Computed values

Q: What does r2SCAN+rVV10 give for C12H14N4 (P-1)?
A: The electron effective mass is 1.90 m_0.

Q: What does r2SCAN+rVV10 give for Sn2CdCl6 (C2/m)?
A: The electron effective mass is 0.66 m_0.

Task: estimate the r2SCAN+rVV10 result for C17H16N2O3 (P-1).
Answer: electron effective mass 15.00 m_0

Q: What does r2SCAN+rVV10 give for TlCaCl3 (Cmcm)?
A: The electron effective mass is 0.98 m_0.

Q: What does r2SCAN+rVV10 give for RbEuSb (P4/nmm)?
A: The electron effective mass is 0.83 m_0.

Task: estimate the r2SCAN+U result for BaNdFe2O5 (P4/mmm).
Answer: electron effective mass 7.70 m_0

Task: estimate the r2SCAN+rVV10 result for rhenium nitride tetrachloride (ReNCl4) (I4).
Answer: electron effective mass 2.00 m_0

Q: What does r2SCAN+rVV10 give for Ag2GeTeS2 (Imm2)?
A: The electron effective mass is 0.13 m_0.

Q: What does DFT (r2SCAN) give for lithium superoxide (LiO2) (Pbca)?
A: The electron effective mass is 8.80 m_0.

Q: What does r2SCAN+U give for Sr3Fe2O4Cl2 (I4/mmm)?
A: The electron effective mass is 3.10 m_0.

Q: What does r2SCAN+rVV10 give for AgAs2Br (P3m1)?
A: The electron effective mass is 0.26 m_0.

Task: estimate the r2SCAN+rVV10 result for AgHI2 (Pccm).
Answer: electron effective mass 0.30 m_0

Q: What does r2SCAN+rVV10 give for wurtzite aluminum antimonide?
A: The electron effective mass is 0.30 m_0.
Experiment gives AlSb (F-43m) an electron mass of 0.3 m_e (mean value).

Q: What does DFT (r2SCAN) give for alpha-hafnium oxide phosphate?
A: The electron effective mass is 1.80 m_0.

Task: estimate the DFT (r2SCAN) result for scandium sulfate (Sc2(SO4)3) (R-3c).
Answer: electron effective mass 9.20 m_0

Task: estimate the r2SCAN+rVV10 result for AuCs4Br3 (Cmmm).
Answer: electron effective mass 0.74 m_0

Task: estimate the DFT (r2SCAN) result for La2NCl2F (Ibam).
Answer: electron effective mass 0.73 m_0

Q: What does r2SCAN+U give for dicalcium manganate (Ca2MnO4) (I4/mmm)?
A: The electron effective mass is 0.43 m_0.

Task: estimate the r2SCAN+rVV10 result for HfRa2S4 (I4/mmm).
Answer: electron effective mass 0.29 m_0

Q: What does r2SCAN+rVV10 give for ThCaBr6 (Pmma)?
A: The electron effective mass is 15.00 m_0.

Task: estimate the r2SCAN+rVV10 result for ammineite (CuN2H6Cl2).
Answer: electron effective mass 5.30 m_0

Task: estimate the DFT (r2SCAN) result for ZrCdNa2S4 (P2/m).
Answer: electron effective mass 0.69 m_0

Task: estimate the r2SCAN+rVV10 result for ThSrNa2Te4 (P2/m).
Answer: electron effective mass 0.71 m_0

Task: estimate the r2SCAN+U result for TaCrInO6 (P4_2nm).
Answer: electron effective mass 4.50 m_0

Task: estimate the r2SCAN+rVV10 result for Ga4HgAs4Se (R3m).
Answer: electron effective mass 0.05 m_0

Task: estimate the r2SCAN+rVV10 result for MgPbI4 (C2/m).
Answer: electron effective mass 0.47 m_0

Task: estimate the r2SCAN+rVV10 result for Sn2Tl2RbCl7 (Imm2).
Answer: electron effective mass 1.50 m_0

Task: estimate the r2SCAN+rVV10 result for InTlP2S7 (C2).
Answer: electron effective mass 1.20 m_0

Q: What does r2SCAN+U give for MoSnRbF6 (Imma)?
A: The electron effective mass is 0.90 m_0.

Q: What does r2SCAN+rVV10 give for SnRb2Br2F4 (I4/mmm)?
A: The electron effective mass is 0.51 m_0.

Task: estimate the DFT (r2SCAN) result for Ba3Al2H6P6O18 (R-3).
Answer: electron effective mass 1.50 m_0

Task: estimate the DFT (r2SCAN) result for russellite bismuth tungstate.
Answer: electron effective mass 1.70 m_0